Simulation summary

According to PBE, B2 AlRu [Pm-3m] (on the lattice of TiRu) (remark: without LO-TO splitting) has a highest optical phonon frequency at Γ of 263 cm^-1.

According to r2SCAN0, GaAlSb$_{2}$ [P-4m2] (remark: doubtful: the step to a band edge, which was taken from another method's bands, may not hold here) has a calculated band-gap energy of 1.70 eV.

According to PBE+D3(BJ), BiSbS3 [C2/m] has a calculated min. direct gap of 0.566 eV.

At the r2SCAN level, a 2D form of Sb$_{2}$S$_{3}$ shows an E$_{vac}$ − E$_{CBM}$ of 4.06 eV.

According to MACE-MPA-0 (machine-learned potential), Ni$_{4}$GeSi$_{3}$ [R3] (+0.5% biaxial strain in the (0001) plane) has a strain energy E$_{s}$ of 0.413 meV/atom and an avg. in-plane stress (+ = tension) of 1.129 GPa.

At the rigid-ion Morse (force field) level, GeSi$_{3}$O$_{8}$ [P321] (P321 order with 50% unlike pairs) shows a relative energy vs. P3 ordering of -0.001 meV/atom.

At the PBE level, In3AlAs4 [Pmm2] shows a lattice parameter a of 4.281 angstrom, a lattice constant b of 8.568 angstrom, a c-axis length of 6.061 angstrom, a density ρ of 5.013 g/cc and an average nearest-neighbor distance of 2.577 angstrom.

According to HSE06, KMgLaH$_{6}$ [P3m1] (on the lattice of KMgYH6) has a calculated min. direct gap of 3.951 eV.

According to PBE, Ba2TiSnO6 [P4/mmm] (+1.5% biaxial strain in the (001) plane) has a lattice strain Δd/d$_{0}$ of the (001) planes of -0.965 %.

At the HSE06 level, NaCl-type GaN shows a calculated band-gap energy of 1.87 eV. Measurements on GaN (hexagonal) find a band gap of 3.51 eV (direct, extrapolated to 0 K).

According to SevenNet-l3i5 (machine-learned potential), Hf2Zr3CN4 [R-3m] has a formation energy from the elements of -1.62 eV per atom.

At the rev-vdW-DF2 level, WReS$_{2}$Te$_{2}$ [Pmn2$_{1}$] shows a formation energy from the elements of -0.32 eV per atom.

According to PBEsol, SiSn [Fmmm] (-2.4% biaxial strain in the (010) plane) has a lowest ω$_{opt}$(Γ) (< 0 if imaginary) of 55.77 cm^-1.

According to PBE, SrCoIn4 [Pmma] has a lattice parameter a of 8.667 angstrom, a lattice constant b of 4.291 angstrom and a c-axis length of 7.751 angstrom.

At the PET-OMAD-S (machine-learned potential) level, Ga$_{4}$PBi$_{2}$Sb [I-42m] shows a lowest ω$_{opt}$(Γ) (< 0 if imaginary) of 47.54 cm^-1.

According to r2SCAN+rVV10, Cd2SSe [R-3m] has an average volume per atom of 21.3 Å3/atom.